When Cd substituting for Cu in Cu3AsS4 (P-43m) (1 in 12) is calculated with PBEsol, the density of electronic states g(E) within roughly 0.4 eV on either side of the Fermi level is 0.362 states/eV per atom.
When WTa5Nb (Cm) is calculated with r2SCAN, the mass per unit volume is 15.82 g/cm³, the nearest-neighbor distance averaged over all atoms is 2.808 Å, the cell parameter a is 18.85 Å, the b is 4.622 Å, the cell parameter along the c axis is 2.862 Å and the cell angle beta (conventional cell) is 95.86 deg.
When a copper substitutional on nickel in MoPtNi4 (F-43m) (substituted fraction x = 1/16) is calculated with LDA (remark: doubtful: it includes the strain energy of another functional's geometry), the substitution energy E_sub is 0.42 eV.
When a (100)-oriented CoAu8 surface (I4/mmm) (13.0 Å slab) is calculated with PBEsol (remark: not the ground state), the total magnetic moment per atom is 0.20 μB per atom.
When the neutral selenium vacancy in KScSeTe (R3m) (28-atom supercell, referenced to the pure elements) is calculated with r2SCAN, the formation enthalpy is 4.73 eV.
We ran r²SCAN+rVV10 on neutral cobalt on the rhodium site in Mn4RhCo3 (I4/mmm) (calculated in a cell of 32 atoms) and found that its density of electronic states g(E) within roughly 0.4 eV on either side of the Fermi level is 0.757 states/eV per atom, its spin polarisation of the electronic states near the Fermi level is 60.80 %, its total magnetic moment per cell is 65.11 μ_B and its maximum spin magnetic moment on a single atom is 3.228 μ_B.
We ran LAK on WMn2 (Fd-3m) and found that its density of electronic states g(E) within roughly 0.4 eV on either side of the Fermi level is 1.161 states/eV per atom.
We ran optB88-vdW on the (001) surface of Ir2Ni8Zn (C2/m) (10.9 Å film) and found that its work function Φ is 4.72 eV.